Calculated properties

Compound & Space group & Case & Theory & Remark & Result \\
\hline
P & No. 64 & black-phosphorus-type structure, axes a < c < b, in tension along [100], other stresses relaxed & r2SCAN+rVV10 & past the first instability in r2SCAN+rVV10 & gap between the layers (at 22.5% tensile strain) 2.918 Å; gap between the layers (at 25% tensile strain) 2.871 Å; gap between the layers (at 27.5% tensile strain) 2.841 Å; gap between the layers (at 30% tensile strain) 2.806 Å \\
Sb2Te3 & No. 166 & tetradymite structure, in tension along [10-10], other stresses relaxed & r2SCAN+rVV10 & past the first instability in r2SCAN+rVV10 & gap between the layers (at 20% tensile strain) 2.408 Å; gap between the layers (at 22.5% tensile strain) 2.338 Å; gap between the layers (at 23.5% tensile strain) 2.332 Å; gap between the layers (at 25% tensile strain) 2.318 Å; gap between the layers (at 27.5% tensile strain) 2.305 Å \\